DFT results

r²SCAN run on LiEu2Fe2N3 (C2/c) finished: stiffness coefficient c46 = -16.9 GPa
r²SCAN+U run on LaMnGaO5 (Pbam) finished: stiffness coefficient c44 = 59.9 GPa, stiffness coefficient c55 = 75.2 GPa, stiffness coefficient c66 = 82.3 GPa
r²SCAN run on Zr3RuO (Cmcm) finished: stiffness coefficient c44 = 40.2 GPa, stiffness coefficient c55 = 97.2 GPa, stiffness coefficient c66 = 98.6 GPa
r²SCAN run on Ba3TeO6 (P2_1/c) finished: stiffness coefficient c46 = 10.2 GPa
r²SCAN run on Ti8CN2 (C2/m) finished: stiffness coefficient c44 = 79.9 GPa, stiffness coefficient c55 = 74.8 GPa, stiffness coefficient c66 = 77.4 GPa, stiffness coefficient c15 = 23.2 GPa, stiffness coefficient c25 = -12.4 GPa, stiffness coefficient c35 = 9.4 GPa
r²SCAN run on SrSi (Pnma) finished: stiffness coefficient c11 = 90.3 GPa, stiffness coefficient c12 = 25.8 GPa, stiffness coefficient c13 = 26.0 GPa, stiffness coefficient c22 = 110 GPa, stiffness coefficient c23 = 21.3 GPa, stiffness coefficient c33 = 84.0 GPa
r²SCAN run on AgSnSe2 (R-3m) finished: stiffness coefficient c11 = 107 GPa, stiffness coefficient c12 = 46.7 GPa, stiffness coefficient c13 = 51.4 GPa, stiffness coefficient c33 = 91.6 GPa, stiffness coefficient c44 = 30.9 GPa, stiffness coefficient c14 = 8.0 GPa
r²SCAN+rVV10 run on Nd2BC (C2/m) finished: stiffness coefficient c46 = 0.5 GPa
r²SCAN run on CaPdSi2 (Cmcm) finished: stiffness coefficient c11 = 131 GPa, stiffness coefficient c12 = 69.0 GPa, stiffness coefficient c13 = 48.1 GPa, stiffness coefficient c22 = 166 GPa, stiffness coefficient c23 = 93.1 GPa, stiffness coefficient c33 = 163 GPa
r²SCAN+rVV10 run on C8H7NO6 (P21/m) finished: stiffness coefficient c46 = 1.2 GPa
r²SCAN+U run on SrCrP2O7 (P2_1/c) finished: stiffness coefficient c46 = -14.8 GPa
r²SCAN run on MnFeGe (Pnma) finished: stiffness coefficient c11 = 201 GPa, stiffness coefficient c12 = 119 GPa, stiffness coefficient c13 = 67.7 GPa, stiffness coefficient c22 = 148 GPa, stiffness coefficient c23 = 91.5 GPa, stiffness coefficient c33 = 125 GPa
r²SCAN run on SrAgGe3 (I4mm) finished: stiffness coefficient c11 = 83.5 GPa, stiffness coefficient c12 = 58.9 GPa, stiffness coefficient c13 = 48.0 GPa, stiffness coefficient c33 = 99.6 GPa, stiffness coefficient c44 = 34.3 GPa, stiffness coefficient c66 = 19.1 GPa
r²SCAN+rVV10 run on C10H6CdN10O6 (C2/c) finished: stiffness coefficient c11 = 24.4 GPa, stiffness coefficient c12 = 15.1 GPa, stiffness coefficient c13 = 19.6 GPa, stiffness coefficient c22 = 22.8 GPa, stiffness coefficient c23 = 16.1 GPa, stiffness coefficient c33 = 35.2 GPa
r²SCAN run on Pd3ZnB (Cc) finished: stiffness coefficient c11 = 208 GPa, stiffness coefficient c12 = 124 GPa, stiffness coefficient c13 = 126 GPa, stiffness coefficient c22 = 211 GPa, stiffness coefficient c23 = 150 GPa, stiffness coefficient c33 = 253 GPa
r²SCAN run on ScMn2BC (Cmcm) finished: stiffness coefficient c44 = 99.7 GPa, stiffness coefficient c55 = 155 GPa, stiffness coefficient c66 = 98.5 GPa